r2SCAN on r2SCAN+rVV10 geometries run on GaAs(110), with one OH on each top Ga and one H on each top As, surface O atom (bonded to H and Ga, and to Zn of the adsorbate; level with the adsorbate-free surface's top heavy atom) beside the adsorbed product of the step O-H* + ZnEt2 → O-ZnEt* + C2H6, coverage 0.74 per nm² (remark: the surface is metastable, as it has a lower form; the product may have lower forms) finished: Bader atomic charge q(O) in the electronic ground state = -1.29 e, final-state Bader charge of O, including the core-hole charge = -0.81 e
r2SCAN on r2SCAN+rVV10 geometries run on bare h-La2O3(0001), surface O atom (bonded to O and 4 La; 2.3 Å below the adsorbate-free surface's top heavy atom) beside reacted XeF2 (split into Xe (on La) and 2 × F (on La)), at a coverage of 0.83/nm² (remark: other products may be lower; a little less sure, as it converged slowly) finished: final-state Bader charge of O, including the core-hole charge = -0.43 e
r2SCAN on r2SCAN+rVV10 geometries run on hydroxylated monoclinic HfO2(-111), with 2.3 terminal OH, 2.3 bridging OH and 2.3 H2O per nm², O atom (in C9H21O3Ti; bonded to C and Ti, and to Hf of the surface) of the adsorbed product of the step O-H* + Ti(OiPr)4 → O-Ti(OiPr)3* + iPrOH, coverage 0.76 per nm² (remark: the product may have lower forms) finished: Bader atomic charge q(O) in the electronic ground state = -1.22 e, final-state Bader charge of O, including the core-hole charge = -0.74 e, number of electrons gained by the adsorbate on core-hole formation from Bader analysis, which overestimates the charge transfer = 0.24
r2SCAN meta-GGA run on β-Ga2O3, hydrogen interstitial neighboring an indium dopant on a gallium site, charge +1, on the Ga site with 6 O at 1.94 to 2.07 Å, atom: O with 1 H at 1.00 Å, 2 Ga at 1.93 to 2.12 Å and 1 In at 2.26 Å, 1.0 Å from the defect finished: ground-state q_Bader(O) = -1.33 e, change in O Bader charge relative to the perfect crystal = -0.03 e
r2SCAN on r2SCAN+rVV10 geometries run on bixbyite-phase Y2O3 (111) surface after fluorination (3.1 × 10¹⁴ bridging F atoms/cm²), O atom (in C2H3O2; bonded to C, and to Y of the surface) of reacted acetic acid (split into C2H3O2 (on Y) and H (on O)), at a coverage of 0.52/nm² (remark: other products may be lower) finished: Bader atomic charge q(O) in the electronic ground state = -1.27 e, final-state Bader charge of O, including the core-hole charge = -0.72 e, number of electrons gained by the adsorbate on core-hole formation from Bader analysis, which overestimates the charge transfer = 0.15
r2SCAN meta-GGA run on orthorhombic Hf0.5Zr0.5O2 between W(001) electrodes with 6.0 more O per nm², O atom (bonded to 1 Zr at 2.12 Å, 2 W at 2.15 to 2.17 Å and 1 La at 2.53 Å; bonded to the added La; 1.5 Å outside the electrode's outer plane that the polarization points towards) at La on Zr's site (2.7 Å into the orthorhombic Hf0.5Zr0.5O2 from the electrode's outer plane that the polarization points towards) in a stack (remark: one small model of the interface; the stack has a lower, rebuilt form; includes a wider rearrangement of the stack) finished: net atomic charge of O from Bader analysis of the ground state = -1.31 e
r2SCAN meta-GGA run on ordered Hf0.5Zr0.5O2 (Pc, monoclinic), yttrium dopant on a zirconium site neighboring a nitrogen dopant on an oxygen site, polar orthorhombic, layer-by-layer Hf/Zr ordering on (001), defect charge 0, O site (nearest neighbors: 2 Hf at 2.04–2.13 Å, 1 Zr at 2.17 Å) finished: Bader charge of one O atom 4.2 Å from the defect center = -1.34 e
r2SCAN on r2SCAN+rVV10 geometries run on α-cristobalite SiO2(101) surface with 4.9 single silanol groups per nm², surface O atom (bonded to H and Si, and to Ga of the adsorbate; donating an H bond to O; 0.3 Å below the adsorbate-free surface's top heavy atom) beside intact adsorbed GaMe2Cl, at a coverage of 0.61/nm² finished: Bader atomic charge q(O) in the electronic ground state = -1.49 e, final-state Bader charge of O, including the core-hole charge = -0.91 e
r2SCAN meta-GGA run on monoclinic ZrO2 (P2_1/c, monoclinic), tantalum dopant on a zirconium site neighboring a silicon dopant on a zirconium site, net charge -1 e finished: Bader charge of one O atom 3.1 Å from the defect center = -1.29 e, Bader charge of one O atom 3.2 Å from the defect center = -1.47 e, Bader charge of one O atom 3.3 Å from the defect center = -1.30 e, Bader charge of one O atom 3.4 Å from the defect center = -1.47 e, Bader charge of one O atom 3.5 Å from the defect center = -1.28 e, Bader charge of one O atom 3.7 Å from the defect center = -1.28 e
r2SCAN meta-GGA run on antiferrodistortive SrTiO3, oxygen vacancy neighboring a lanthanum dopant on a strontium site, q = +3, O site (2 Ti at 1.96 Å, 4 Sr at 2.67–2.85 Å) finished: q_Bader(O) averaged over 2 atoms 2.1 Å from the defect center = -1.31 e, q_Bader(O) averaged over 2 atoms 2.2 Å from the defect center = -1.32 e, q_Bader(Ti) averaged over 2 atoms 2.5 Å from the defect center = 2.21 e, Bader charge of one Sr atom 3.1 Å from the defect center = 1.63 e, Bader charge of one Sr atom 3.2 Å from the defect center = 1.63 e, q_Bader(O) averaged over 3 atoms 3.5 Å from the defect center = -1.31 e
r2SCAN on r2SCAN+rVV10 geometries run on bare anatase TiO2(101), O atom (bonded to H and C; donating an H bond to O) of intact adsorbed hexafluoroacetylacetone (enol), coverage 0.86 per nm² (remark: at best metastable, as a reacted form is lower) finished: Bader atomic charge q(O) in the electronic ground state = -1.19 e, final-state Bader charge of O, including the core-hole charge = -0.74 e, number of electrons gained by the adsorbate on core-hole formation from Bader analysis, which overestimates the charge transfer = 0.24
r2SCAN meta-GGA run on bixbyite In2O3 (Ia-3, cubic), molybdenum dopant on an indium site neighboring a magnesium dopant on an indium site, +2 charge state, at the In site coordinated by 6 O (2.18 Å) and the one coordinated by 6 O (2.13–2.23 Å) finished: Bader charge of one O atom 1.3 Å from the defect center = -1.27 e, Bader charge of one O atom 1.4 Å from the defect center = -1.10 e, Bader charge of one O atom 2.5 Å from the defect center = -1.33 e, partial charge q from Bader analysis of one O atom 2.7 Å away from the defect center, the lower in signed value of 2 types there = -1.32 e, q_Bader(O) for one atom 2.7 Å from the defect center (higher of 2 distinct values at this distance) = -1.14 e, Bader charge of one O atom 2.8 Å from the defect center = -1.25 e
r2SCAN on r2SCAN+rVV10 geometries run on hydroxylated α-Al2O3(0001) slab carrying 15.3 bridging OH groups per square nanometer of surface, surface O atom (bonded to H and 2 Al, and to B of the adsorbate; level with the adsorbate-free surface's top heavy atom) beside the adsorbed product of the step O-H* + O-BCl2* → (O)2BCl* + HCl (earlier: BCl3 binds at O-H and loses Cl as HCl), at a coverage of 0.73/nm² (remark: the product may have lower forms) finished: Bader atomic charge q(O) in the electronic ground state = -1.50 e, final-state Bader charge of O, including the core-hole charge = -1.03 e
r2SCAN meta-GGA run on alpha-quartz GeO2 (P3_121, trigonal), hafnium dopant on a germanium site neighboring a fluorine dopant on an oxygen site, charge +1, atom: O with 1 Ge at 1.74 Å and 1 Hf at 1.89 Å, 1.9 Å from the defect finished: ground-state q_Bader(O) = -1.24 e, change in O Bader charge relative to the perfect crystal = 0.02 e
r2SCAN meta-GGA run on HfSiO4 (I4_1/amd, tetragonal), silicon-on-hafnium antisite neighboring a silicon-on-hafnium antisite, net charge -2 e finished: Bader charge of one O atom 2.8 Å from the defect center = -1.60 e, Bader charge of one O atom 3.0 Å from the defect center = -1.45 e, Bader charge of one O atom 3.1 Å from the defect center = -1.50 e, Bader charge of one O atom 3.2 Å from the defect center = -1.60 e, Bader charge of one O atom 3.3 Å from the defect center = -1.49 e, partial charge q from Bader analysis of one O atom 3.6 Å away from the defect center, the lower in signed value of 2 types there = -1.61 e
r2SCAN on r2SCAN+rVV10 geometries run on fluorinated wurtzite ZnO(10-10), with 11.9 F per nm², surface O atom (bonded to 3 Zn; 2.7 Å below the adsorbate-free surface's top heavy atom) beside intact adsorbed EtSH, coverage 0.75 per nm² (remark: the surface is metastable, as it has a lower form; a bond of the surface opens) finished: Bader atomic charge q(O) in the electronic ground state = -1.24 e, final-state Bader charge of O, including the core-hole charge = -0.77 e
r2SCAN meta-GGA run on wurtzite GaN (P6_3mc, hexagonal), oxygen dopant on a nitrogen site neighboring a cadmium dopant on a gallium site, charge 0, atom: O with 3 Ga at 1.95 to 1.97 Å and 1 Cd at 2.28 Å, part of the defect finished: ground-state q_Bader(O) = -1.31 e